Simulation summary

Task: estimate the r2SCAN+rVV10 result for I4/mcm Mo5Si3(101) grown on P-6m2 MoC(11-20).
Answer: work of separation 4.86 J/m², shortest distance across 2.08 Å and contact potential 0.16 eV

Task: estimate the r2SCAN+rVV10 result for Fm-3m NdTe(100) on P-3m1 Mg3Nb6O11(01-12) (remark: this method failed a lab check: work of separation).
Answer: work of separation 1.18 J/m²

Q: What does r2SCAN+rVV10 give for Fm-3m LuS(100) grown on P6222 NbSi2(10-11)?
A: The work of separation is 1.94 J/m², the shortest distance across is 2.74 Å and the contact potential is -2.65 eV.

Task: estimate the r2SCAN+rVV10 result for Fm-3m Pd(111) on P63/mmc C(0001).
Answer: work of separation 0.62 J/m², shortest distance across 2.96 Å and contact potential 1.00 eV

Q: What does r2SCAN+rVV10 give for P6/mmm TaB2(10-12) grown on I4/m Ti4O5(100)?
A: The work of separation is 3.40 J/m², the shortest distance across is 2.15 Å and the contact potential is 2.11 eV.

Task: estimate the r2SCAN+rVV10 result for Fdd2 Sr3As4(110) grown on I4mm Pb2ZrTiO6(110) [perovskite (100)].
Answer: work of separation 1.06 J/m², shortest distance across 2.55 Å and interface dipole 0.25 eV

Task: estimate the r2SCAN+rVV10 result for P-3m1 Ta2C(0001) grown on I-42d AgGaSe2(103) (remark: this method failed a lab check: work of separation).
Answer: work of separation 2.73 J/m²

Q: What does r2SCAN+rVV10 give for Cmcm CaTi2O4(001) on Pm-3m BaSnO3(100) (remark: this method failed a lab check: work of separation)?
A: The work of separation is 2.68 J/m².

Q: What does r2SCAN+rVV10 give for Fm-3m ZrC(100) grown on Fm-3m SrS(100) (remark: this method failed a lab check: work of separation)?
A: The work of separation is 0.59 J/m².

Task: estimate the r2SCAN+rVV10 result for P4/nmm SrHBr(001) grown on I-42d ZnSnAs2(100).
Answer: work of separation 0.34 J/m², shortest distance across 2.91 Å and interface dipole 0.13 eV

Q: What does r2SCAN+rVV10 give for I-42d ZnSnSb2(110) grown on F-43m CdTe(110)?
A: The work of separation is 0.93 J/m², the shortest distance across is 2.67 Å and the interface dipole is 0.01 eV.

Q: What does r2SCAN+rVV10 give for Im-3m Mo(110) grown on P21/m ZrS3(001) (remark: this method failed a lab check: work of separation)?
A: The work of separation is 3.12 J/m².

Q: What does r2SCAN+rVV10 give for the Ag(111)–rock salt-type HfC(001) interface?
A: The work of separation is 1.71 J/m², the work of adhesion (at most twice the metal's surface energy) is 1.71 J/m², the contact angle is 68 degrees and the spacing is 2.44 Å.

Task: estimate the r2SCAN+rVV10 result for Fm-3m CoSi2(111) on I4/mmm MoSi2(001).
Answer: work of separation 3.14 J/m², shortest distance across 2.30 Å and contact potential 0.62 eV

Task: estimate the r2SCAN+rVV10 result for P4mm PbTiO3(100) grown on Pm-3m BaZrO3(110).
Answer: work of separation 2.10 J/m², shortest distance across 1.84 Å and interface dipole -0.28 eV

Task: estimate the r2SCAN+rVV10 result for Pnma LaBO3(011) on R-3m Ba3P2O8(0001).
Answer: work of separation 1.06 J/m², shortest distance across 2.56 Å and interface dipole 0.33 eV